Computed values

| Formula | Symmetry | Theory | Remark | Formation energy [eV/atom] |
|---|---|---|---|---|
| tetragonal Y2Zr2GeSi | P4mm | LDA | - | -0.8 |
| rhombohedral niobium manganese silicide Nb2Mn3Si | R-3m | WC | - | -0.4 |
| monoclinic Mg2Cd2Zn2SO5 | C2 | LDA | doubtful: it includes the strain energy of another functional's geometry | -1.7 |
| Ca2Rh3As | R-3m | r2SCAN-L | - | -0.7 |